## cubic Sr3Mg3Sb4 (1 1 0) in I-43d
r2SCAN meta-GGA results
γ_surf: 0.26 J m-2

## tetragonal Y3Zr2Sn2Sb (0 0 1) in I4/mmm
r2SCAN meta-GGA results
γ_surf: 0.62 J m-2

## Ti5C4O2 in P-3m1, (0001) surface
r2SCAN meta-GGA results
γ_surf: 0.06 J m-2

## zircon DyVO4 (1 0 0)
r2SCAN meta-GGA results
γ_surf: 0.66 J m-2

## LaTa2O6 in C2/m, (40-3) surface
r2SCAN meta-GGA results
γ_surf: 0.94 J m-2

## trigonal Mn4Ni5Al3 (01-14) in P3m1
r2SCAN meta-GGA results
γ_surf: 1.80 J m-2

## SrZrN2 in P4/nmm, (101) surface
r2SCAN meta-GGA results
γ_surf: 1.18 J m-2

## monoclinic Rb4Cd2WO2F10 (1 2 1) in Pm
r2SCAN+rVV10 results
γ_surf: 0.31 J m-2

## Zr2Sn in P-62m, (10-11) surface
r2SCAN meta-GGA results
γ_surf: 1.65 J m-2

## hexagonal Bi2Ge2Te5 in P-3m1, (0001) surface
r2SCAN+rVV10 results
γ_surf: 0.15 J m-2

## tetragonal Ni(NO3)2 (1 2 1) in I41/a
r2SCAN+U+rVV10 results
γ_surf: 0.30 J m-2

## monoclinic TiNb2Co2NiSi3 (1 0 -1) in P21/c, without spin polarization
r2SCAN meta-GGA results
γ_surf: 2.81 J m-2